Calculations on Mn2FeAl3 in P4/mmm, #123 with DFT (r2SCAN) yield a largest site-resolved magnetic moment of 2.83 Bohr magnetons, a saturation magnetization of 0.44 T, an absolute value of the spin polarization at EF of 8 % and a min(E_non-FM) − EFM of -40 meV per magnetic atom.
Calculations on NaCa3IrO6 in R-3c, #167 with DFT (r2SCAN) yield a largest site-resolved magnetic moment of 0.79 Bohr magnetons and a saturation magnetization of 0.00 T.
With DFT (r2SCAN), we obtain for FeGaBSe4 in I-4, #82 a largest site-resolved magnetic moment of 3.33 Bohr magnetons, a saturation magnetization of 0.00 T and a min(E_non-FM) − EFM of -11 meV per magnetic atom.
Calculations on Ba3Fe2TiO8 in P4/mmm, #123 with r2SCAN+U yield a largest site-resolved magnetic moment of 3.75 Bohr magnetons, a saturation magnetization of 0.00 T and a min(E_non-FM) − EFM of -201 meV per magnetic atom.
With DFT (r2SCAN), we obtain for Fe3Al2B2 in Cmmm, #65 (remark: the magnetic order is undecided) a largest site-resolved magnetic moment of 1.78 Bohr magnetons, a saturation magnetization of 0.00 T, an absolute value of the spin polarization at EF of 0.00 % and a min(E_non-FM) − EFM of -1 meV per magnetic atom.
With DFT (r2SCAN), we obtain for La47Ni15ZnC in Cm, #8 (remark: the magnetic order is undecided) a largest site-resolved magnetic moment of 0.07 Bohr magnetons, a saturation magnetization of 0.01 T and an absolute value of the spin polarization at EF of 2 %.
Calculations on Ca4Ir6O19 in I23 with DFT (r2SCAN) yield a largest site-resolved magnetic moment of 0.64 Bohr magnetons, a saturation magnetization of 0.00 T, an absolute value of the spin polarization at EF of 0.00 % and a min(E_non-FM) − EFM of -31 meV per magnetic atom.
With DFT (r2SCAN), we obtain for CrZr2VN4 in Cm, #8 a largest site-resolved magnetic moment of 2.29 Bohr magnetons, a saturation magnetization of 0.31 T and an absolute value of the spin polarization at EF of 75 %.